Calculated properties

Within r²SCAN, an O atom (bonded to 1 Ga and 3 Zn; 2.97 Å from the defect) at interstitial H (charge -1; as H on metal; nearest metals Zn at 1.7 Å, In at 1.9 Å, Zn at 2.6 Å, Ga at 2.8 Å and Ga at 3.0 Å) in amorphous phase of InGaZnO4 (270 K/ps quench) (remark: such values missed their lab check; a learned potential made the glass; usually not the lowest form at this charge) is found to have an oxygen-17 quadrupolar coupling C_Q of -3.63 MHz and a η_Q of 0.14.